First-principles data

Formula	Space group	System	Method	Result
B2 PdAl(110)	Pm-3m, no. 221	slab thickness = 10.8 Å	PBEsol	mean distance to the nearest neighbour 2.577 Å; distance between the film's outermost nuclei 8.660 Å; shortest distance between two atoms 2.529 Å
InSbSeTe2	R3m	sheet, 1 layer	PBE+D3(BJ)	mean distance to the nearest neighbour 2.930 Å; height between the outermost atoms 6.816 Å; lattice constant a 4.173 Å
PtNi<sub>2</sub>Si<sub>6</sub>(11-20)	P-3m1, no. 164	slab thickness = 3.9 Å	PBE	mean distance to the nearest neighbour 2.347 Å; distance between the film's outermost nuclei 2.086 Å; shortest distance between two atoms 2.312 Å
WSSe	P-3m1, no. 164	2D slab, 3-layer	PBE+D3(BJ)	mean distance to the nearest neighbour 2.453 Å; height between the outermost atoms 15.82 Å; mean spacing of the layers 6.306 Å
SiC(10-10)	P6<sub>3</sub>/mmc, no. 194	slab thickness = 12.4 Å	PBEsol	mean distance to the nearest neighbour 1.996 Å; distance between the film's outermost nuclei 11.28 Å; shortest distance between two atoms 1.953 Å
AgCuF<sub>4</sub>	P2<sub>1</sub>/c, no. 14	2D slab, layer count 1	PBE+D3(BJ)	mean distance to the nearest neighbour 1.913 Å; height between the outermost atoms 1.965 Å; lattice constant a 3.732 Å; lattice constant b 5.812 Å
Ta<sub>2</sub>AsP(010)	Imm2, no. 44	slab thickness = 5.1 Å	PBE	mean distance to the nearest neighbour 2.503 Å; distance between the film's outermost nuclei 3.684 Å; shortest distance between two atoms 2.443 Å
Ga<sub>6</sub>Te<sub>3</sub>Se<sub>2</sub>S	-	2D slab	PBEsol	mean distance to the nearest neighbour 2.486 Å; height between the outermost atoms 4.935 Å; lattice constant a 6.721 Å; mean distance from Se to its 3 nearest neighbours 2.522 Å; mean distance from S to its 3 nearest neighbours 2.403 Å
rock-salt TiN(110)	Fm-3m, no. 225	slab thickness = 4.5 Å	PBE	mean distance to the nearest neighbour 2.061 Å; distance between the film's outermost nuclei 2.961 Å; shortest distance between two atoms 2.014 Å
GaAlO<sub>3</sub>(0001)	R-3, no. 148	slab thickness = 4.4 Å	PBEsol	mean distance to the nearest neighbour 1.807 Å; distance between the film's outermost nuclei 2.759 Å; shortest distance between two atoms 1.785 Å
TiTaC2	R-3m	(11-20) surface, 9.3 Å film	PBEsol	mean distance to the nearest neighbour 2.120 Å; distance between the film's outermost nuclei 7.718 Å; shortest distance between two atoms 2.044 Å
WSeTe	P-3m1	sheet, 3 layers	rev-vdW-DF2	mean distance to the nearest neighbour 2.617 Å; height between the outermost atoms 17.05 Å; mean spacing of the layers 6.725 Å
PtAg<sub>3</sub>(111)	Pm-3m, no. 221	slab thickness = 9.3 Å	PBEsol	mean distance to the nearest neighbour 2.797 Å; distance between the film's outermost nuclei 6.997 Å; shortest distance between two atoms 2.769 Å
Al<sub>3</sub>BP<sub>4</sub>	-	2D slab	PBEsol	mean distance to the nearest neighbour 2.059 Å; height between the outermost atoms 0.000 Å; lattice constant a 7.495 Å; mean distance from B to its 3 nearest neighbours 1.923 Å; mean distance from Al to its 3 nearest neighbours 2.252 Å
Li2CdSnGe2	R3m	(11-20) surface, 4.5 Å film	PBEsol	mean distance to the nearest neighbour 2.659 Å; distance between the film's outermost nuclei 2.811 Å; shortest distance between two atoms 2.604 Å
WMoS<sub>2</sub>O<sub>2</sub>	-	2D slab	PBEsol	mean distance to the nearest neighbour 2.137 Å; height between the outermost atoms 3.364 Å; lattice constant a 2.970 Å; lattice constant b 5.077 Å; mean distance from O to its 3 nearest neighbours 2.043 Å; mean distance from S to its 3 nearest neighbours 2.394 Å
Cd<sub>2</sub>HgSeTe<sub>2</sub>(11-20)	P3m1, no. 156	slab thickness = 6.7 Å	PBEsol	mean distance to the nearest neighbour 2.688 Å; distance between the film's outermost nuclei 5.064 Å; shortest distance between two atoms 2.582 Å
Nb<sub>2</sub>SnS(010)	Imm2, no. 44	slab thickness = 7.1 Å	PBEsol	mean distance to the nearest neighbour 2.547 Å; distance between the film's outermost nuclei 5.990 Å; shortest distance between two atoms 2.414 Å
AlRu	-	thin (110)-oriented layer, thickness ≈ 8 Å, Ga substituted for the outermost Al	LDA	mean distance to the nearest neighbour 2.540 Å; height between the outermost atoms 6.403 Å; distance from a replaced site to the nearest atom of the rest of the film 2.564 Å
WTi3C4	R-3m	(11-20) surface, 7.6 Å film	PBEsol	mean distance to the nearest neighbour 2.063 Å; distance between the film's outermost nuclei 6.188 Å; shortest distance between two atoms 1.994 Å
Ca3GaAl2Sb	Imm2	(100) surface, 10.8 Å film	PBE	mean distance to the nearest neighbour 2.854 Å; distance between the film's outermost nuclei 9.365 Å; shortest distance between two atoms 2.518 Å
RuSe2	Pnnm	(100) surface, 12.3 Å film	PBE	mean distance to the nearest neighbour 2.424 Å; distance between the film's outermost nuclei 11.79 Å; shortest distance between two atoms 2.353 Å
β-Sn<sub>3</sub>N<sub>4</sub>(0001)	-	slab thickness = 8.6 Å	PBEsol	mean distance to the nearest neighbour 2.007 Å; distance between the film's outermost nuclei 7.620 Å; shortest distance between two atoms 1.951 Å
Li2RhPtGa4	R-3m	(10-10) surface, 3.8 Å film	PBE	mean distance to the nearest neighbour 2.544 Å; distance between the film's outermost nuclei 3.815 Å; shortest distance between two atoms 2.435 Å